Simulation summary

Formula	Symmetry	Case	Functional	Result
trigonal ordered Cd0.25Hg0.25Zn0.5S0.5Se0.5	P3m1	periodic 1/1 multilayer	PET-OMAD-S (machine-learned potential)	elastic constant C44 17.73 GPa; Poisson's ratio (Hill average) 0.347; longitudinal speed of sound in a polycrystal 3.876 km/s; transverse speed of sound in a polycrystal 1.878 km/s; elastic Debye temperature 219.0 K
NiBr2	-	sheet, 180°-twisted bilayer with Br directly above non-interfacial Br	DFT-HSE06	net magnetic moment 0.67 μB per atom
CsSnClI2	P4/mmm	-	MS2	mean electron effective mass 0.07 electron masses
trigonal ordered Ba0.5Sr0.5PtAs0.5P0.5	P3m1	periodic 1/1 multilayer	PET-OMat-S (machine-learned potential)	shear modulus (Hill average) 25.91 GPa; Young's modulus (Hill average) 69.58 GPa; highest zone-centre vibration of the computed cell 248.9 cm⁻¹
monoclinic TiTaWVC2	Pm	periodic 2/2 multilayer	DFT-r2SCAN	mean distance from Ta to its 3 nearest neighbours 2.142 Å; mean distance from W to its 3 nearest neighbours 2.112 Å
hexagonal KSnSb	P6_3mc	-	DFT (LDA)	bulk modulus 26 GPa
Ge2SeS	Pmc21	-	rev-vdW-DF2	volume 22.3 Å³ per atom
orthorhombic TiMo2RuCN	Imm2	periodic 1/1 multilayer	DFT-r2SCAN	volume 11.9 Å³ per atom
Mn2Pt3Ni3	Pmmm	-	DFT-PBEsol	formation energy -0.24 eV per atom
tetragonal ordered ThSi0.5Ge0.5Te	P4/mmm	periodic 1/1 multilayer	SevenNet-0 (machine-learned potential)	bulk modulus 73 GPa
InSe	-	sheet, two layers, turned 180°, Se over In	PBEsol+D3(BJ)	ionization potential 5.51 eV
monoclinic ordered In0.5Ga0.5As0.5P0.5	Pm	periodic 2/2 multilayer	PBE+D3	computed band gap 0.42 eV